Relaxed structures from a DFT study of these cases:
- an N vacancy with added 2 H near the interface of SiO2 on the polar faces of GaN
- an N vacancy near the interface of SiO2 on the polar faces of GaN

They can include metastable forms and reference structures, such as a clean host or a free molecule. Learned potentials proposed many of the starting structures, and made any amorphous part.

A periodic cell (Ga79H8N74O73Si33, charge +3), relaxed in HSE06:
267
Lattice="11.4786 0 0 -0.4415 11.4701 0 0.483 -0.349 25.1699" pbc="T T T"
N 8.438 7.251 0.524
N 2.275 8.895 0.47
N 4.573 11.156 0.619
N 9.356 4.23 0.734
N 3.2 5.781 0.738
N 0.095 6.524 0.748
N 5.389 8.057 0.711
N 6.222 4.927 0.773
N 1.861 0.499 0.885
N 10.289 1.233 0.935
N 7.172 1.97 0.919
N 0.986 3.516 0.877
N 10.686 9.607 0.858
N 7.7 10.386 0.86
N 4.084 2.771 0.99
Ga 4.05 9.395 1.219
Ga 3.698 0.928 1.344
Ga 7.987 5.481 1.268
Ga 1.857 7.107 1.273
Ga 10.229 7.779 1.259
Ga 7.176 8.587 1.33
Ga 1.002 10.133 1.34
Ga 6.737 0.154 1.377
Ga 8.951 2.476 1.444
Ga 2.738 4.045 1.447
Ga 11.098 4.784 1.376
Ga 4.971 6.249 1.379
Ga 0.539 1.751 1.51
Ga 5.855 3.231 1.536
Ga 9.43 10.934 1.5
N 4.063 9.367 3.237
N 3.655 0.942 3.347
N 11.121 4.775 3.349
N 8.033 5.549 3.285
N 4.956 6.306 3.334
N 1.871 7.096 3.269
N 10.224 7.826 3.274
N 7.165 8.583 3.303
N 0.995 10.118 3.314
N 6.726 0.171 3.356
N 0.558 1.733 3.441
N 8.925 2.489 3.409
N 2.74 4.032 3.393
N 9.393 10.897 3.44
N 5.844 3.241 3.459
Ga 0.098 6.574 3.897
Ga 8.482 7.311 3.937
Ga 5.381 8.1 3.909
Ga 2.324 8.86 3.931
Ga 10.715 9.592 3.946
Ga 4.518 11.13 3.948
Ga 1.888 0.434 3.955
Ga 10.265 1.226 4.015
Ga 7.166 1.949 4.005
Ga 4.057 2.731 3.992
Ga 0.975 3.527 4.002
Ga 9.35 4.288 3.957
Ga 6.285 5.048 3.972
Ga 3.185 5.826 3.951
Ga 7.607 10.37 3.953
N 1.87 0.443 5.928
N 9.349 4.292 5.933
N 6.271 5.055 5.946
N 3.194 5.826 5.918
N 0.102 6.577 5.9
N 5.391 8.101 5.908
N 2.322 8.866 5.915
N 10.719 9.612 5.931
N 7.605 10.382 5.931
N 4.518 11.138 5.937
N 10.266 1.224 5.983
N 7.153 1.969 5.961
N 4.054 2.751 5.961
N 0.972 3.522 5.953
N 8.483 7.329 5.956
Ga 6.724 0.186 6.549
Ga 3.63 0.953 6.529
Ga 8.917 2.499 6.532
Ga 5.831 3.262 6.539
Ga 2.732 4.052 6.542
Ga 11.122 4.792 6.52
Ga 1.869 7.086 6.528
Ga 10.268 7.842 6.515
Ga 7.141 8.616 6.517
Ga 1.006 10.14 6.536
Ga 9.38 10.89 6.512
Ga 0.571 1.731 6.556
Ga 8.023 5.535 6.553
Ga 4.949 6.325 6.556
Ga 4.077 9.363 6.56
N 6.738 0.191 8.53
N 3.63 0.965 8.497
N 8.904 2.506 8.486
N 5.827 3.276 8.512
N 2.71 4.08 8.499
N 11.109 4.787 8.483
N 1.864 7.088 8.495
N 7.149 8.623 8.543
N 1.015 10.155 8.526
N 9.388 10.896 8.484
N 0.588 1.737 8.556
N 8.008 5.542 8.587
N 4.956 6.329 8.551
N 10.252 7.859 8.575
N 4.087 9.359 8.568
Ga 8.462 7.335 8.922
Ga 10.248 1.239 9.02
Ga 4.027 2.785 9.046
Ga 7.146 1.997 9.118
Ga 0.967 3.561 9.145
Ga 9.376 4.256 9.132
Ga 0.127 6.532 9.086
Ga 2.293 8.845 9.149
Ga 10.737 9.684 9.104
Ga 7.642 10.409 9.134
Ga 4.515 11.185 9.092
Ga 1.91 0.448 9.17
Ga 6.216 5.029 9.201
Ga 3.184 5.832 9.188
Ga 5.41 8.08 9.184
N 10.261 1.255 10.941
N 3.97 2.827 10.942
N 0.072 6.551 11.038
N 7.124 1.993 11.095
N 9.343 4.25 11.08
N 3.179 5.854 11.13
N 2.316 8.844 11.116
N 10.772 9.65 11.121
N 7.712 10.408 11.111
N 4.493 11.203 11.074
N 0.891 3.58 11.16
N 1.923 0.469 11.288
N 6.189 5.019 11.256
O 8.463 7.36 11.282
Ga 10.314 7.874 11.328
N 5.451 8.106 11.261
Ga 0.524 1.747 11.448
Ga 4.069 9.409 11.469
Ga 6.734 0.21 11.67
Ga 3.733 1.109 11.72
Ga 8.919 2.439 11.695
Ga 5.699 3.148 11.701
Ga 7.983 5.413 11.653
Ga 9.491 10.982 11.683
Ga 2.701 4.07 11.786
Ga 7.149 8.752 11.843
Ga 11.054 4.86 11.885
Ga 1.84 7.066 11.857
Ga 1.06 10.117 11.939
Ga 4.864 6.312 11.973
O 4.917 2.021 13.168
O 10.628 -0.084 13.326
H 2.704 3.95 13.311
O 6.054 11.037 13.332
O 8.951 1.976 13.448
H 1.569 6.871 13.358
O 8.412 5.361 13.476
O 1.397 9.67 13.653
O 4.912 6.332 13.802
O 7.454 8.998 13.793
Si 10.038 5.3 14.112
H 7.777 5.525 14.224
Si 9.732 0.849 14.305
H 7.994 8.453 14.385
Si 6.893 10.474 14.546
Si 4.987 2.382 14.777
O 6.182 3.513 14.839
O 3.259 8.062 14.806
Si 2.336 9.401 14.926
O 8.629 -0.166 14.968
O 3.385 10.647 14.993
O 10.103 4.054 15.093
Si 3.99 6.644 15.113
O 9.884 6.623 15.088
O 3.566 2.937 15.269
O 2.848 5.482 15.288
O 10.684 1.534 15.417
O 5.395 1.124 15.691
O 1.027 3.458 15.692
O 5.893 10.149 15.747
O 7.585 5.639 15.806
Si 2.54 4.013 15.916
Si 10.979 3.019 15.993
Si 4.552 11.054 16.037
Si 6.89 4.141 16.162
Si 8.792 6.695 16.32
O 1.516 9.302 16.288
O 4.878 6.724 16.502
O 8.4 8.28 16.451
O 7.979 3.119 16.721
O 10.535 9.779 16.872
O 5.728 4.387 17.235
Si 9.06 9.453 17.448
O 10.432 3.108 17.519
O 2.733 4.095 17.482
Si 0.53 9.492 17.531
O 4.071 10.812 17.535
O 8.057 10.705 17.631
Si 5.372 5.867 17.822
O 9.278 6.206 17.757
Si 8.891 2.992 18.075
O 0.529 8.123 18.402
O 1.001 10.747 18.448
O 6.773 6.324 18.55
O 8.611 1.588 18.78
Si 8 0.1 18.941
Si 2.836 4.82 18.91
O 4.192 5.732 18.9
Si 8.271 5.806 19.001
O 9.337 8.957 18.956
Si 4.848 -0.229 19.074
O 6.416 0.127 19.063
O 8.436 4.192 19.071
O 1.559 5.769 19.154
O 4.046 1.139 19.371
Si 1.055 7.221 19.65
O 2.915 3.602 19.931
Si 1.196 -0.212 19.983
O 4.017 9.999 20.047
O 1.636 1.326 20.237
Si 3.102 2.055 20.324
O 2.33 7.958 20.3
Si 9.445 9.931 20.275
O 8.128 10.856 20.276
O 10.673 10.975 20.277
O 8.732 6.48 20.372
O 11.319 6.978 20.71
Si 2.858 9.329 20.976
O 1.626 10.375 21.007
Si 9.835 7.239 21.294
O 9.566 8.83 21.423
O 3.854 2.19 21.739
O 5.343 0.088 22.339
O 3.219 8.963 22.517
Si 4.792 1.5 22.84
O 9.622 6.706 22.825
O 5.734 8.992 23.428
O 4.917 4.539 23.512
O 5.99 2.281 23.608
O 11.052 4.611 23.584
O 2.319 5.076 23.584
O 1.098 7.674 23.553
O 9.756 2.261 23.657
O 8.342 4.442 23.676
O 6.958 6.603 23.678
O 7.778 -0.218 23.837
O 1.11 1.227 23.776
O 4.254 6.961 23.838
Si 2.257 8.731 23.818
O 8.348 8.666 23.813
Ga 5.594 10.733 23.773
Ga 0.754 5.919 23.947
Si 8.513 7.078 23.942
O 1.602 10.226 23.907
O 9.903 10.688 23.855
O 3.696 1.016 24.003
Ga 6.581 4.038 23.977
Ga 10.841 0.929 24.119
Si 9.772 3.8 24.074
Si 3.765 5.428 24.104
Si 5.72 7.595 24.105
Si 2.288 0.299 24.293
Si 8.438 10.195 24.254
H 1.477 3.112 25.024
H 11.118 9.383 25.012
H 7.63 1.593 25.064
H 4.658 2.448 25.145

A periodic cell (Ga79H8N74O73Si33, charge +2, net moment 1 μB), relaxed in HSE06:
267
Lattice="11.4786 0 0 -0.4415 11.4701 0 0.483 -0.349 25.1699" pbc="T T T"
N 8.438 7.25 0.523
N 2.277 8.893 0.468
N 4.573 11.155 0.624
N 9.357 4.228 0.73
N 3.201 5.778 0.739
N 0.096 6.522 0.746
N 5.39 8.055 0.713
N 6.224 4.925 0.772
N 1.863 0.499 0.882
N 10.29 1.233 0.934
N 7.174 1.969 0.922
N 0.986 3.514 0.878
N 10.687 9.607 0.853
N 7.7 10.387 0.857
N 4.085 2.769 0.993
Ga 4.05 9.393 1.229
Ga 7.989 5.479 1.275
Ga 1.858 7.105 1.279
Ga 10.231 7.779 1.265
Ga 7.178 8.587 1.336
Ga 1.003 10.131 1.343
Ga 6.738 0.153 1.389
Ga 3.697 0.927 1.357
Ga 11.098 4.783 1.382
Ga 4.973 6.247 1.387
Ga 0.54 1.75 1.517
Ga 8.953 2.477 1.452
Ga 5.856 3.23 1.542
Ga 2.739 4.043 1.455
Ga 9.43 10.933 1.505
N 4.064 9.364 3.239
N 3.655 0.939 3.349
N 11.12 4.773 3.347
N 8.034 5.545 3.28
N 4.958 6.304 3.336
N 1.872 7.094 3.267
N 10.224 7.824 3.266
N 7.166 8.582 3.299
N 0.997 10.116 3.311
N 6.728 0.168 3.36
N 0.559 1.731 3.443
N 8.928 2.487 3.411
N 2.74 4.03 3.396
N 9.393 10.895 3.437
N 5.845 3.24 3.461
Ga 0.096 6.573 3.907
Ga 8.483 7.308 3.944
Ga 5.386 8.098 3.921
Ga 2.323 8.857 3.939
Ga 1.887 0.429 3.966
Ga 10.265 1.221 4.027
Ga 7.168 1.947 4.013
Ga 4.058 2.73 4.001
Ga 0.973 3.526 4.011
Ga 9.35 4.289 3.971
Ga 6.289 5.046 3.984
Ga 3.185 5.825 3.96
Ga 10.715 9.587 3.953
Ga 7.611 10.364 3.967
Ga 4.519 11.127 3.957
N 1.869 0.439 5.931
N 9.349 4.292 5.939
N 6.276 5.053 5.949
N 3.192 5.825 5.92
N 0.1 6.576 5.891
N 8.482 7.324 5.931
N 5.397 8.099 5.91
N 2.322 8.863 5.914
N 10.72 9.605 5.92
N 7.611 10.373 5.936
N 4.52 11.135 5.936
N 10.266 1.218 5.986
N 7.156 1.965 5.962
N 4.055 2.748 5.962
N 0.969 3.521 5.957
Ga 3.63 0.948 6.536
Ga 8.921 2.499 6.542
Ga 5.835 3.26 6.546
Ga 2.731 4.05 6.548
Ga 11.122 4.8 6.539
Ga 1.86 7.083 6.54
Ga 10.257 7.836 6.536
Ga 7.155 8.601 6.544
Ga 9.39 10.878 6.531
Ga 6.73 0.178 6.555
Ga 0.571 1.729 6.567
Ga 8.028 5.547 6.581
Ga 4.95 6.323 6.562
Ga 4.079 9.358 6.564
Ga 0.998 10.132 6.55
N 6.743 0.186 8.528
N 3.63 0.959 8.498
N 8.909 2.499 8.49
N 5.828 3.269 8.512
N 2.71 4.075 8.498
N 11.11 4.8 8.495
N 4.953 6.324 8.548
N 1.853 7.085 8.497
N 10.239 7.851 8.52
N 7.161 8.609 8.546
N 1.007 10.145 8.528
N 9.405 10.879 8.493
N 0.589 1.738 8.557
N 8.011 5.546 8.589
N 4.091 9.357 8.56
Ga 10.252 1.224 9.027
Ga 4.026 2.781 9.047
Ga 7.15 1.991 9.122
Ga 9.376 4.256 9.137
Ga 0.092 6.572 9.131
Ga 8.484 7.336 9.069
Ga 2.294 8.842 9.146
Ga 7.652 10.399 9.13
Ga 4.519 11.18 9.093
Ga 1.904 0.437 9.171
Ga 0.961 3.568 9.15
Ga 6.222 5.027 9.2
Ga 3.176 5.832 9.185
Ga 5.417 8.076 9.179
Ga 10.734 9.622 9.155
N 10.262 1.25 10.946
N 3.973 2.822 10.941
N 0.076 6.584 11.046
N 7.126 1.984 11.094
N 9.342 4.244 11.086
N 3.186 5.844 11.123
O 8.367 7.308 11.119
N 2.33 8.844 11.108
N 10.8 9.631 11.12
N 7.724 10.404 11.104
N 4.504 11.2 11.072
N 0.893 3.578 11.161
N 1.932 0.475 11.281
N 6.184 5.003 11.255
N 5.445 8.103 11.251
Ga 0.525 1.746 11.448
Ga 4.076 9.406 11.463
Ga 7.982 5.436 11.623
Ga 6.752 0.195 11.669
Ga 3.739 1.103 11.71
Ga 8.922 2.436 11.697
Ga 5.703 3.144 11.695
Ga 9.524 10.955 11.672
Ga 2.702 4.066 11.78
Ga 1.839 7.059 11.834
Ga 7.177 8.716 11.781
Ga 11.06 4.892 11.864
Ga 10.391 7.884 11.853
Ga 1.065 10.118 11.913
Ga 4.868 6.309 11.96
O 4.912 2.02 13.172
O 10.652 -0.065 13.32
H 2.711 3.944 13.307
O 6.058 11.039 13.339
O 8.912 1.943 13.448
H 1.616 6.891 13.35
O 8.4 5.413 13.461
O 1.421 9.691 13.64
O 4.901 6.337 13.796
O 7.45 8.964 13.755
Si 10.032 5.354 14.091
H 7.754 5.565 14.194
H 8.147 8.495 14.236
Si 9.726 0.835 14.295
Si 6.909 10.437 14.524
Si 4.983 2.379 14.777
O 6.166 3.523 14.843
O 3.254 8.066 14.831
Si 2.339 9.411 14.92
O 3.397 10.65 15
O 8.215 11.249 14.956
O 10.087 4.074 15.05
Si 3.985 6.645 15.107
O 9.877 6.631 15.13
O 3.559 2.925 15.283
O 2.848 5.478 15.29
O 10.651 1.548 15.416
O 5.405 1.125 15.696
O 1.011 3.463 15.67
O 5.909 10.136 15.736
O 7.567 5.65 15.825
Si 2.526 4.009 15.905
Si 10.953 3.044 15.96
Si 4.577 11.05 16.029
Si 6.878 4.152 16.161
Si 8.771 6.708 16.335
O 1.505 9.328 16.279
O 4.873 6.722 16.502
O 8.385 8.292 16.483
O 7.963 3.126 16.722
O 10.525 9.795 16.881
O 5.718 4.385 17.243
O 10.419 3.144 17.495
O 2.697 4.091 17.478
Si 0.524 9.503 17.524
Si 9.051 9.465 17.457
O 4.106 10.805 17.534
O 8.051 10.721 17.645
Si 5.359 5.867 17.82
O 9.256 6.219 17.775
Si 8.886 3.01 18.066
O 0.527 8.13 18.392
O 0.998 10.751 18.453
O 6.749 6.325 18.57
O 8.62 1.605 18.781
Si 2.817 4.819 18.9
O 4.17 5.733 18.891
Si 8.005 0.121 18.952
Si 8.252 5.813 19.011
O 9.336 8.976 18.967
Si 4.856 -0.227 19.072
O 6.42 0.15 19.09
O 8.424 4.198 19.076
O 1.542 5.769 19.158
O 4.038 1.134 19.358
Si 1.046 7.228 19.642
O 2.91 3.602 19.925
Si 1.2 -0.209 19.987
O 4.021 10 20.045
O 1.638 1.329 20.242
Si 3.106 2.056 20.317
O 2.323 7.963 20.291
Si 9.445 9.945 20.285
O 8.135 10.88 20.289
O 10.679 10.983 20.292
O 8.714 6.488 20.383
O 11.306 6.992 20.702
Si 2.86 9.329 20.973
O 1.633 10.379 21.008
Si 9.825 7.248 21.296
O 9.559 8.839 21.431
O 3.87 2.19 21.726
O 5.337 0.081 22.349
O 3.221 8.953 22.511
Si 4.795 1.5 22.839
O 9.621 6.712 22.826
O 5.73 8.992 23.433
O 4.916 4.534 23.514
O 5.997 2.28 23.6
O 9.764 2.263 23.648
O 11.05 4.616 23.578
O 2.32 5.076 23.583
O 1.101 7.674 23.55
O 8.342 4.437 23.669
O 6.958 6.603 23.678
O 7.776 -0.219 23.832
O 1.109 1.222 23.771
O 4.256 6.957 23.837
Si 2.263 8.729 23.819
O 8.345 8.668 23.813
Ga 5.591 10.732 23.787
O 9.9 10.69 23.85
Si 8.513 7.081 23.947
O 1.617 10.228 23.9
O 3.692 1.032 23.998
Ga 6.582 4.037 23.983
Ga 0.755 5.92 23.953
Ga 10.841 0.929 24.124
Si 9.774 3.8 24.073
Si 3.766 5.425 24.109
Si 5.72 7.594 24.111
Si 2.291 0.302 24.293
Si 8.436 10.196 24.255
H 1.479 3.11 25.026
H 11.119 9.383 25.008
H 7.631 1.59 25.067
H 4.654 2.443 25.148

A periodic cell (Ga79H8N74O73Si33, charge +2, net moment 1 μB), relaxed in HSE06:
267
Lattice="11.4786 0 0 -0.4415 11.4701 0 0.483 -0.349 25.1699" pbc="T T T"
N 8.473 7.247 0.525
N 2.316 8.889 0.462
N 4.614 11.16 0.621
N 9.401 4.227 0.727
N 3.242 5.777 0.742
N 5.426 8.06 0.71
N 6.264 4.926 0.765
N 0.136 6.519 0.752
N 1.908 0.5 0.877
N 10.333 1.232 0.931
N 7.218 1.97 0.916
N 1.032 3.514 0.878
N 10.728 9.607 0.85
N 7.74 10.394 0.865
N 4.132 2.769 0.988
Ga 4.09 9.397 1.225
Ga 8.03 5.476 1.274
Ga 1.899 7.105 1.279
Ga 10.272 7.779 1.264
Ga 7.216 8.59 1.334
Ga 1.047 10.13 1.335
Ga 6.778 0.158 1.39
Ga 3.742 0.929 1.356
Ga 8.997 2.477 1.45
Ga 11.141 4.78 1.384
Ga 5.017 6.248 1.382
Ga 0.584 1.749 1.512
Ga 5.903 3.232 1.538
Ga 2.786 4.042 1.456
Ga 9.474 10.933 1.504
N 4.12 9.365 3.237
N 3.711 0.941 3.347
N 11.174 4.772 3.349
N 8.089 5.545 3.277
N 5.016 6.305 3.331
N 1.926 7.094 3.267
N 10.277 7.824 3.265
N 7.218 8.582 3.297
N 1.051 10.117 3.302
N 6.782 0.172 3.361
N 0.612 1.731 3.44
N 8.98 2.489 3.409
N 2.797 4.03 3.398
N 9.446 10.895 3.435
N 5.903 3.242 3.456
Ga 0.15 6.574 3.906
Ga 8.535 7.308 3.942
Ga 5.443 8.097 3.924
Ga 2.379 8.86 3.932
Ga 10.769 9.589 3.947
Ga 1.944 0.429 3.957
Ga 10.317 1.222 4.021
Ga 7.223 1.951 4.016
Ga 4.121 2.73 3.999
Ga 1.028 3.527 4.009
Ga 9.403 4.289 3.973
Ga 6.346 5.048 3.983
Ga 3.247 5.828 3.956
Ga 7.664 10.363 3.966
Ga 4.575 11.127 3.955
N 1.939 0.438 5.921
N 9.411 4.294 5.942
N 6.348 5.055 5.946
N 3.272 5.829 5.916
N 0.166 6.578 5.894
N 8.544 7.324 5.926
N 5.466 8.095 5.915
N 2.391 8.866 5.904
N 10.784 9.609 5.914
N 7.673 10.371 5.935
N 4.587 11.135 5.933
N 10.325 1.22 5.98
N 7.221 1.969 5.967
N 4.134 2.749 5.959
N 1.036 3.522 5.959
Ga 3.7 0.95 6.527
Ga 0.634 1.72 6.546
Ga 8.985 2.502 6.549
Ga 2.811 4.052 6.526
Ga 11.182 4.8 6.535
Ga 1.936 7.086 6.522
Ga 10.314 7.841 6.528
Ga 1.065 10.13 6.539
Ga 9.451 10.88 6.525
Ga 6.796 0.18 6.553
Ga 5.911 3.273 6.56
Ga 8.094 5.553 6.591
Ga 5.032 6.318 6.579
Ga 7.225 8.598 6.555
Ga 4.15 9.356 6.56
N 6.816 0.188 8.523
N 3.71 0.969 8.487
N 0.66 1.72 8.533
N 8.98 2.502 8.502
N 5.923 3.298 8.532
N 2.808 4.078 8.47
N 11.178 4.797 8.505
N 1.949 7.088 8.478
N 10.303 7.86 8.508
N 1.084 10.141 8.517
N 9.47 10.885 8.486
N 8.094 5.555 8.59
N 5.06 6.311 8.573
N 7.242 8.605 8.558
N 4.172 9.355 8.555
Ga 10.322 1.222 9.024
Ga 4.124 2.79 9.04
Ga 7.215 1.99 9.127
Ga 1.065 3.547 9.067
Ga 0.177 6.598 9.069
Ga 8.561 7.329 9.12
Ga 2.378 8.846 9.134
Ga 10.802 9.632 9.14
Ga 7.721 10.398 9.134
Ga 4.593 11.181 9.085
Ga 1.988 0.432 9.15
Ga 9.42 4.265 9.152
Ga 3.273 5.831 9.169
Ga 5.498 8.074 9.191
Ga 6.35 5.041 9.291
N 4.081 2.833 10.93
N 10.348 1.241 10.952
N 0.164 6.611 10.985
N 7.188 1.98 11.097
N 1.036 3.539 11.062
N 9.426 4.233 11.124
N 3.29 5.848 11.105
N 2.415 8.851 11.104
N 10.864 9.64 11.097
N 7.789 10.408 11.107
N 4.572 11.205 11.051
O 8.485 7.333 11.159
N 2.017 0.467 11.262
N 5.524 8.101 11.261
Ga 0.619 1.732 11.396
N 6.363 5.016 11.398
Ga 11.202 4.838 11.52
Ga 4.166 9.414 11.464
Ga 6.816 0.19 11.669
Ga 3.816 1.11 11.709
Ga 8.991 2.412 11.684
Ga 5.793 3.156 11.732
Ga 2.812 4.069 11.745
Ga 9.585 10.947 11.686
Ga 1.931 7.065 11.775
Ga 10.427 7.888 11.81
Ga 7.26 8.711 11.787
Ga 1.123 10.111 11.883
Ga 4.966 6.307 11.999
Ga 8.174 5.398 12.075
O 4.855 1.988 13.184
H 2.735 3.983 13.27
H 1.683 6.876 13.3
O 6.046 11.006 13.318
O 10.613 -0.103 13.367
O 8.859 1.894 13.418
O 11.107 5.353 13.407
O 1.346 9.65 13.616
H 0.381 5.906 13.699
O 4.792 6.383 13.822
O 7.458 8.955 13.77
Si 9.581 5.386 14.166
H 8.169 8.496 14.241
Si 9.672 0.815 14.305
Si 6.872 10.417 14.529
Si 4.828 2.372 14.785
O 5.989 3.533 14.85
O 3.104 8.05 14.898
Si 2.239 9.422 14.923
O 3.33 10.633 14.965
O 8.156 11.25 14.988
O 9.738 4.082 15.081
Si 3.871 6.646 15.131
O 9.54 6.72 15.104
O 3.366 2.891 15.247
O 2.734 5.466 15.288
O 10.554 1.598 15.413
O 0.793 3.596 15.633
O 5.269 1.132 15.714
O 5.836 10.143 15.717
O 7.377 5.653 15.844
Si 10.747 3.115 15.943
Si 2.358 4.003 15.89
Si 4.494 11.039 16.011
Si 6.707 4.17 16.162
O 1.373 9.431 16.262
Si 8.49 6.758 16.367
O 4.731 6.73 16.537
O 8.16 8.348 16.553
O 7.767 3.124 16.756
O 10.383 9.775 16.867
O 5.545 4.381 17.253
O 10.243 3.193 17.487
O 2.537 4.04 17.465
Si 0.39 9.519 17.514
Si 8.913 9.496 17.485
O 4.023 10.77 17.512
O 7.947 10.774 17.677
Si 5.202 5.856 17.845
O 9.069 6.265 17.776
Si 8.718 3.04 18.078
O 0.441 8.116 18.334
O 0.833 10.749 18.48
O 6.582 6.326 18.608
O 8.491 1.645 18.825
Si 2.661 4.775 18.889
O 4.002 5.703 18.897
Si 4.748 -0.241 19.047
Si 7.889 0.156 18.986
Si 8.099 5.837 19.031
O 9.241 9.022 18.992
O 6.303 0.162 19.103
O 8.276 4.227 19.096
O 1.387 5.733 19.132
O 3.909 1.113 19.312
Si 0.939 7.216 19.594
O 2.769 3.566 19.924
Si 1.092 -0.236 20.031
O 3.915 9.987 20.018
O 2.237 7.921 20.239
O 1.568 1.284 20.322
Si 3.026 2.03 20.322
Si 9.332 9.976 20.322
O 8.022 10.912 20.321
O 8.591 6.514 20.393
O 10.571 11.005 20.37
O 11.197 7.03 20.655
Si 2.773 9.279 20.939
O 1.524 10.3 21.008
Si 9.73 7.266 21.28
O 9.436 8.85 21.448
O 3.878 2.176 21.683
O 5.347 0.076 22.339
O 3.198 8.895 22.457
Si 4.813 1.507 22.808
O 9.602 6.711 22.81
O 5.722 8.997 23.43
O 4.941 4.534 23.514
O 6.025 2.286 23.554
O 9.802 2.262 23.648
O 11.071 4.628 23.569
O 2.346 5.079 23.59
O 1.101 7.682 23.57
O 8.372 4.433 23.672
O 6.97 6.599 23.68
O 7.805 -0.221 23.829
O 1.141 1.212 23.767
O 4.276 6.958 23.841
Si 2.29 8.717 23.806
O 8.342 8.663 23.844
Ga 5.617 10.743 23.776
O 1.687 10.233 23.891
O 9.927 10.681 23.85
O 3.719 1.062 23.986
Ga 6.61 4.034 23.972
Ga 0.781 5.922 23.956
Si 8.524 7.075 23.955
Ga 10.874 0.922 24.12
Si 9.807 3.8 24.07
Si 3.794 5.425 24.112
Si 5.74 7.6 24.11
Si 2.334 0.307 24.289
Si 8.463 10.195 24.263
H 1.526 3.114 25.026
H 11.157 9.377 25.005
H 7.68 1.589 25.061
H 4.692 2.441 25.142
